{"formula": "La3Co", "sg": "Pnma", "case": "(001) surface, 9.7 Å film", "xc": "SevenNet-0 (machine-learned potential)", "surface energy γ [J/m^2]": 0.57}
{"formula": "Pd8SbP2", "sg": "C2/m", "case": "(100) surface, 3.5 Å film", "xc": "HSEsol", "remark": "doubtful: it includes the strain energy of another functional's geometry", "surface energy γ [J/m^2]": 1.49}
{"formula": "BiBaK", "sg": "P63/mmc", "case": "(10-10) surface plane, 10.5 Å thick", "xc": "r²SCAN", "surface energy γ [J/m^2]": 0.76}
{"formula": "Zn2Ir3Y3Mg", "sg": "Amm2", "case": "(010) surface plane, 18.3 Å thick", "xc": "HSE06", "remark": "doubtful: it includes the strain energy of another functional's geometry", "surface energy γ [J/m^2]": 1.41}